Calculated properties

amorphous Sc0.9P0.1O1.6 on GaN was studied in r2SCAN with hybrid band edges (remark: a learned potential made the glass; this method missed its lab check), where its hole barrier equals 0.987 eV. Within r2SCAN+rVV10 with HSE06 band edges, hexagonal potassium bismuthide (10-11) covered by orthorhombic titanium monosilicide (110) (remark: this method failed a lab check: a barrier's change between two metals on one substrate) is found to have a hole barrier of 0.49 eV. Within r2SCAN+rVV10 with HSE06 band edges, cubic Ca3BiN(110) covered by hexagonal lanthanum(0001) (remark: this method failed a lab check: a barrier's change between two metals on one substrate) is found to have a hole barrier of 0.58 eV. Within r2SCAN+rVV10 with HSE06 band edges, rhombohedral germanium telluride (11-20) covered by tetragonal titanium trialuminide (101) (remark: this method failed a lab check: a barrier's change between two metals on one substrate) is found to have a hole barrier of 0.22 eV.